Cs2MoSe4 (No. 62)
functional: r²SCAN+rVV10
computed VBM–CBM gap: 1.4 eV

RbCu2TaS4 (No. 28)
functional: hybrid DFT (HSE06)
computed VBM–CBM gap: 3.1 eV

BiBO3 (No. 167)
functional: DFT (r2SCAN)
computed VBM–CBM gap: 3.0 eV

LiWO3F (C2/m)
functional: hybrid DFT (HSE06)
computed VBM–CBM gap: 5.5 eV

Mg4PdAg2Bi (P4/mmm)
functional: DFT (r2SCAN)
computed VBM–CBM gap: 0.0 eV

K2PdI2Br4 (No. 12)
functional: hybrid DFT (HSE06)
computed VBM–CBM gap: 0.8 eV

NaBa3S3Br (No. 160)
functional: hybrid DFT (HSE06)
computed VBM–CBM gap: 3.1 eV

LiH (No. 194)
functional: hybrid DFT (HSE06)
computed VBM–CBM gap: 5.3 eV

PdCuAl2 (No. 225)
functional: r²SCANh
computed VBM–CBM gap: 0.0 eV

Li3VS4 (No. 121)
functional: r²SCAN+rVV10
computed VBM–CBM gap: 1.9 eV

LiHf2N3 (No. 63)
functional: hybrid DFT (HSE06)
computed VBM–CBM gap: 1.8 eV

SrIn2P2 (No. 194)
functional: DFT (r2SCAN)
computed VBM–CBM gap: 0.7 eV

Cs2AgSbI6 (No. 148)
functional: hybrid DFT (HSE06)
computed VBM–CBM gap: 1.0 eV

NaLi3I4 (No. 4)
functional: r²SCAN+rVV10
computed VBM–CBM gap: 4.7 eV

WSF4 (I4mm)
functional: hybrid DFT (HSE06)
computed VBM–CBM gap: 4.6 eV

Li2BaP2 (No. 139)
functional: hybrid DFT (HSE06)
computed VBM–CBM gap: 0.8 eV